Computed values

Calculations on trigonal calcium gold carbide (Ca2AuC6) (P-3m1) with r²SCAN yield a formation enthalpy of -0.25 eV atom⁻¹.

Calculations on a (001)-oriented surface of monoclinic YSc2Ge6SbTe12 (C2/m) with r2SCAN+rVV10 (remark: may be polar) yield a surface energy per unit area of 0.45 J/m^2.

With HSE, we obtain for hexagonal Sr3(BO3)P (P63/mmc) a calculated minimum vertical gap between the valence and conduction bands of 3.19 eV and a calculated E_gap with SO coupling of 2.95 eV.

With r2SCAN+U+rVV10, we obtain for monoclinic palladium vanadium oxide (PdV2O6) (C2/c) a bulk modulus B0 of 60 GPa.

With r²SCAN, we obtain for tetragonal molybdenum carbide (Mo2C) (I41/amd) an average volume per atom of 12.3 Å³ per atom.

With r2SCAN+rVV10, we obtain for the (001) surface of Mg3Hg2Se5 (I-4m2) a semilocal electron affinity χ = E_vac − EC of 4.70 eV and a semilocal ionization energy of 5.68 eV.

Calculations on monoclinic cesium copper chloride (Cs4CuCl5) (Pm) with r²SCAN yield a formation enthalpy of -1.88 eV atom⁻¹.

With r²SCAN, we obtain for a (102)-oriented surface of tetragonal intermetallic Ta2Os (I4/mmm) a work function of 4.09 eV.

With HSE, we obtain for cubic yttrium indium oxide (YIn3O6) (Ia-3) a formation enthalpy of -2.12 eV atom⁻¹.

Calculations on cubic titanium ruthenium silicide (Ti3Ru4Si) (Im-3m) with r²SCAN yield a calculated band-gap energy of 0.00 eV.

Calculations on hexagonal Al2NbN4H2 (P63/mmc) with r²SCAN yield a crystallographic density Dx of 3.81 g/cm^3, an E_hull (compound itself excluded from the hull) of 76 meV per atom, a cohesive energy of the solid of 5.23 eV atom⁻¹ and a total density of states (TDOS) at EF of 0.16 per eV per atom.

Calculations on tetragonal KGdRu3GeSi2 (P4/nmm) with r²SCAN yield an average volume per atom of 22.0 Å³ per atom.

With r²SCAN, we obtain for rhombohedral calcium bismuth tantalum oxide (Ca2BiTaO6) (R3) a calculated band-gap energy of 3.78 eV.

Calculations on rhombohedral Ti3ON (R3c) with r2SCAN+rVV10 yield an average volume per atom of 11.0 Å³ per atom.

Calculations on pyrochlore Cd2Ta2O7 with HSE yield a formation enthalpy of -2.33 eV atom⁻¹.

Calculations on rhombohedral mercury niobium nitride (Hg2Nb9N8) (R3m) with r²SCAN yield a formation enthalpy of -1.07 eV atom⁻¹.